Task: estimate the optB88-vdW result for Y2BiO2 (space group I4/mmm).
Answer: near-Fermi-level density of states (DOS, window half-width ≈ 0.2 eV) 0.128 states/eV per atom

Task: estimate the r²SCAN+SOC result for Sr2Cu (space group I4/mmm, tetragonal) (remark: doubtful).
Answer: near-Fermi-level density of states (DOS, window half-width ≈ 0.2 eV) 0.892 states/eV per atom and Fermi velocity averaged over the Fermi surface 4.252 10⁵ m/s